DFT results

Ti diffusion along the Σ7 (0001) twist grain boundary in hcp Ru by PBEsol (remark: the same calculation in r2SCAN missed its lab check) → migration energy of the substitutional titanium–ruthenium vacancy complex along [3-1-20] 2.14 eV, migration energy of the substitutional titanium–ruthenium vacancy complex along [-15-40] 2.14 eV